DFT results

compound	symmetry	system	method	remark	result
Ag3NbS2TeSe	Cm	-	r2SCAN	-	mean electronic relative permittivity 5.428; long-wavelength refractive index (mean over directions) 2.330
MoAgGa2	P4/mmm	-	vdW-DF3-opt1	doubtful	mean Fermi velocity 4.247 10⁵ m/s
MgZn3Zr4Rh4	I4mm	uniaxial strain ε = -0.8% along [001]	HSE06	-	density of states within about 0.4 eV of the Fermi level 0.448 states/eV per atom; energy relative to the unstrained cell 0.376 meV/atom; uniaxial stress, positive in tension -1.047 GPa
Zr3NbC4	Cmmm	-	r2SCAN	-	density of states within about 0.2 eV of the Fermi level 0.215 states/eV per atom
In7As6Sb	R3m	-	LDA	-	calculated band gap 0.0 eV
CrRh2	P63/mmc	-	r2SCAN	-	lattice constant a 2.652 Å; lattice constant c 12.82 Å; density 10.97 g/cm³; mean distance to the nearest neighbour 2.521 Å; shortest distance from Cr to its first shell of neighbours 2.521 Å; longest distance from Cr to its first shell of neighbours 2.652 Å
BaIrRhB2	I-4m2	-	r2SCAN	-	resistivity from phonons at 300 K (in the basal plane) 27.92 μΩ cm; resistivity from phonons at 300 K (along c) 53.33 μΩ cm; electron-phonon coupling constant λ 0.284; electrons' mean free path at 300 K 11.44 nm
TaAlC2	P4/mmm	-	LDA	-	calculated band gap 0.0 eV